AlB2-type TbB$_2$; r2SCAN; field gradient Vzz (B): 0.33 ×10²¹ V/m²; field gradient's asymmetry (B): 0.00; quadrupole coupling size (B): 0.322 MHz; highest NQR line (B): 0.161 MHz
Ba$_4$PtAg (space group P4/mmm); r2SCAN; nearest neighbours (Ba–Pt): 3.34 Å; nearest neighbours (Ba–Ag): 3.47 Å